Calculated properties

Task: estimate the DFT-r2SCAN result for K3NS2O6·H2O(010) (space group P-1, no. 2) (terminated by OH over O).
Answer: filled surface states above valence top 0.27 eV and tensile surface stress averaged over directions 0.3 N/m

Q: What does DFT-r2SCAN give for O5Pr2Ti(001) (space group Pnma, no. 62) (terminated by O over Pr) (remark: 4f levels left out)?
A: The filled surface states above valence top is 0.30 eV, the empty surface states below conduction bottom is 0.55 eV and the tensile surface stress averaged over directions is 1.9 N/m.

Task: estimate the DFT-r2SCAN result for the (001) surface of In2S3 (space group I41/amd) (ending in 2 S over 2 In, 2 S and In).
Answer: filled surface states above valence top 0.18 eV and tensile surface stress averaged over directions 1.0 N/m

Q: What does DFT-r2SCAN give for the (110) surface of CsSrF3 (space group Pm-3m) (ending in half a plane of F over CsSrF)?
A: The filled surface states above valence top is 0.72 eV, the empty surface states below conduction bottom is 0.23 eV and the tensile surface stress averaged over directions is 0.2 N/m.